- Si-N bond breaking by H2O (HF-assisted, aqueous, Si3N4 cluster model Si(NH₂)₃-NHSiH₃), 3 extra explicit H2O, [etchant] = 1 M, associative pathway: PBE0-D3(BJ)/SMD//B3LYP-D4 (remark: this method missed its lab check) G_rel of the 4th TS (Si–N bond-breaking step, 25 °C, separated reactants as reference) -11.7 kJ/mol, Gibbs free energy of the product complex relative to the separated reactants at 25 °C -82.9 kJ/mol
- the aqueous cleavage of the Si-O bond of Si(OH)2F-OSiH3 (a cluster model of SiO2) by water (helped by acetic acid), 3 further explicit waters, etchant at 1 mol/L, associative path: ωB97M-V/SMD//B3LYP-D4 (remark: this method missed its lab check) G_rel of the 4th TS (Si–O bond-breaking step, 25 °C, separated reactants as reference) 52.9 kJ/mol, Gibbs free energy of the product complex relative to the separated reactants at 25 °C 22.4 kJ/mol
- oxidative attack of aqueous HO₂⁻ on the Ge–H bond of GeF₃-H, reactants plus 3 explicit H2O, etchant conc. 1 M, multistep oxidative route: ωB97M-V/C-PCM//B3LYP-D4 (remark: this method missed its lab check) Gibbs free energy of the fourth transition state (2 H transfers) relative to the separated reactants at 25 °C -23.4 kJ/mol, Gibbs free energy of the fourth intermediate (adduct) relative to the separated reactants at 25 °C -24.7 kJ/mol, Gibbs free energy of the product complex relative to the separated reactants at 25 °C -477.4 kJ/mol
- OH⁻-induced Si–N bond scission at the Si(NH₂)₂-NH unit of the silicon nitride model ring Si(NH₂)₂NH(SiH₂NH)₂ in water, 3 extra explicit H2O, [etchant] = 1 M, associative pathway: LC-ωPBE-D3(BJ)/SMD//B3LYP-D4 (remark: this method missed its lab check) Gibbs energy of the fourth transition state relative to the separated reactants (Si-N breaks and 2 H transfers, 25 °C) 66.3 kJ/mol, Gibbs free energy of the product complex relative to the separated reactants at 25 °C -22.7 kJ/mol